Computed values

| compound | symmetry | case | method | remark | result |
|---|---|---|---|---|---|
| Ga2TiZr2(101) slab | P4/mbm | d_slab = 6.6 Å | DFT (PBEsol) | - | mean distance to the nearest neighbour 2.671 Å; distance between the film's outermost nuclei 5.314 Å; shortest distance between two atoms 2.507 Å |
| Al2IrHf | Cmcm | - | DFT (r2SCAN) | - | calculated band gap 0.00 eV |
| Al2Cu4Y | I4/mmm | - | DFT (r2SCAN) | - | energy of formation -0.37 eV per atom |
| ScSb5Se6Te3 | - | P_{Te} defect (site 3 of 3) in a sheet, on 1 of 9 sublattice sites | DFT (r2SCAN) | - | calculated widest gap near the Fermi level 1.069 eV; calculated gap between filled and empty levels 0.000 eV |
| Mn2CoO6 | C2/m | - | HSEsol | not the ground state | calculated band gap 2.44 eV |
| Sc2In2GaN5 | C2/m | (110) surface, 12.1 Å film | r2SCAN+rVV10 | - | surface energy 2.40 J/m² |
| α-MoO3 | Pnma | Pd_{Mo} defect, 25% Pd doping | r2SCAN+rVV10 | doubtful | lattice constant a 13.47 Å; change in volume per atom -1.484 % |
| Sr2CuGa | R3m | (11-20) surface, 8.7 Å film | WC | - | calculated band gap 0.00 eV |
| TlLu2F7(100) slab | Cmmm | d_slab = 13.7 Å | DFT (PBEsol) | - | ionization potential 7.74 eV |
| LaLi2NaP2 | P-3m1 | - | vdW-DF | - | calculated widest gap near the Fermi level 0.837 eV; calculated gap between filled and empty levels 0.837 eV |
| Zr3NiCu2Al3 | P-62m | (10-10) surface, 22.5 Å film | HISS | - | density of states within about 0.2 eV of the Fermi level 0.308 states/eV per atom |
| Ca2Co3O8 | C2/m | N substituting for O (site 1 of 3), 1 in 16 | BEEF-vdW | doubtful: it includes the strain energy of another functional's geometry | substitution energy 3.50 eV |